At the DFT (PBEsol) level, Mg6GaAl in P4/mmm shows a density of electronic states g(E) within roughly 0.2 eV on either side of the Fermi level of 0.394 states/eV per atom.

According to optPBE-vdW, Fe₄CoNi₁₅ in P4/mmm, #123 has a density of electronic states g(E) within roughly 0.4 eV on either side of the Fermi level of 1.020 states/eV per atom, a spin polarization near the Fermi level of -65.25 % and a largest single-site spin moment (m_max) of 2.804 Bohr magnetons.

According to DFT (PBEsol), ZnAlSbSe in R3m, #160 has an isotropic shear modulus μ (Hill approximation) of 27.23 GPa, a VRH Young's modulus of 70.06 GPa, an elastic stiffness c11 of 93.76 GPa, an elastic stiffness c12 of 35.15 GPa, an elastic stiffness c13 of 31.93 GPa and an elastic stiffness c33 of 107.3 GPa.

At the SCAN level, Hf₂C in P3̄m1, #164 (using the Ta₂C cell parameters) shows a density of electronic states g(E) within roughly 0.2 eV on either side of the Fermi level of 0.502 states/eV per atom and a Fermi-surface average of vF of 3.808 10⁵ m/s.

At the WC level, Ruddlesden–Popper Li₂SrNb₂O₇ in I4/mmm, #139 shows an electron effective mass of 0.39 m_0.

According to r2SCAN meta-GGA, BaYCu2Ga2 in P-3m1 (+1.2% uniaxial strain along [1-100]) has a density of electronic states g(E) within roughly 0.2 eV on either side of the Fermi level of 0.624 states/eV per atom, a total energy per atom referenced to zero strain of 0.763 meV/atom and a σ_uniaxial (tensile > 0) of 0.881 GPa.

According to rev-vdW-DF2, HfZr₂S₂Te₄ in Cm, #8 ((001)-plane biaxial strain: -1.2%) has a density of electronic states g(E) within roughly 0.2 eV on either side of the Fermi level of 0.279 states/eV per atom, a total energy per atom referenced to zero strain of 2.511 meV/atom and a mean in-plane normal stress in the tension-positive convention of -1.158 GPa.

According to DFT (PBEsol), CuSnSb₂ in I4̄2d, #122 has a mean atomic volume of 29.0 Å³/atom.

At the r2SCAN meta-GGA level, LaLuO₃ in R3̄c, #167 shows a mean atomic volume of 14.8 Å³/atom.

At the r2SCAN meta-GGA level, Si2AsP in Amm2 (on the lattice of Ge2AsP) shows a density of electronic states g(E) within roughly 0.4 eV on either side of the Fermi level of 0.207 states/eV per atom.

At the DFT (PBEsol) level, Hf2FeIr3 in Cmmm shows a unit-cell parameter a of 4.023 Å, a unit-cell parameter b of 12.30 Å, a unit-cell edge length c of 3.726 Å, a theoretical density of 17.82 g cm⁻³, an average nearest-neighbour interatomic distance of 2.696 Å and a shortest Ir–X distance (X in the first shell) of 2.661 Å.

At the SCAN level, Co₄NiCu in P3m1, #156 shows a ΔEf of 0.03 eV/atom.

At the MACE-MPA-0+D3(BJ) (machine-learned potential) level, CdHgZn4Te6 in P3m1 shows a ΔEf of -0.31 eV/atom.

According to WC, CrRu₃ in Pm3̄m, #221 has a calculated band gap of 0.00 eV.

At the DFT (PBEsol) level, CdSn₅Te₆ in C2/m, #12 ((001)-plane biaxial strain: +1%) shows a mean atomic volume of 30.6 Å³/atom.

According to WC, PtCo3Al4 in Im-3m has a density of electronic states g(E) within roughly 0.2 eV on either side of the Fermi level of 0.445 states/eV per atom, a spin polarization near the Fermi level of 47.34 % and a largest single-site spin moment (m_max) of 0.484 Bohr magnetons.

At the TASK level, pyrite-type PtN₂ shows an electron effective mass of 0.57 m_0.

According to HLE16, CSe2 in P42/mnm (remark: doubtful) has an electron effective mass of 1.91 m_0.

At the CHGNet 0.3.0 (machine-learned potential) level, ordered Hf₀.₅Ti₀.₅Si₀.₅Ge₀.₅ in P2₁/m, #11 ((001)-plane biaxial strain: +2.4%) shows a mean atomic volume of 16.9 Å³/atom.

At the DFT (PBEsol) level, coesite (SiO2) in C2/c (+1.6% biaxial strain in the (010) plane, other dimensions held) shows a directional harmonic mean hole mass ⟨1/mh*⟩⁻¹ of 5.003 m_0, a total energy per atom referenced to zero strain of 4.083 meV/atom and a mean in-plane normal stress in the tension-positive convention of 3.900 GPa.

At the PET-OMat-S (machine-learned potential) level, V₂Al in Cmcm, #63 shows an isotropic shear modulus μ (Hill approximation) of 46.31 GPa, a VRH Young's modulus of 125.9 GPa, a relative energy vs. the I4/mmm polymorph of 35.99 meV/atom, a polycrystalline Poisson's ratio ν (Hill average) of 0.359, a polycrystalline longitudinal sound velocity of 6.447 km s⁻¹ and a shear sound speed (polycrystalline) of 3.020 km s⁻¹.

At the rVV10 level, HfNbSe2Te2 in Cm shows a calculated band gap of 0.00 eV.

According to LDA (VWN), rock-salt CdS in Fm-3m has a calculated band gap of 0.00 eV. In experiments on CdS (phase not stated), the band gap is 2.4 eV (bulk macrocrystals).

According to HSE06 hybrid DFT, ordered Mg₀.₅Hg₀.₅S₀.₇₅Se₀.₂₅ in R3m, #160 has a calculated band gap of 1.39 eV.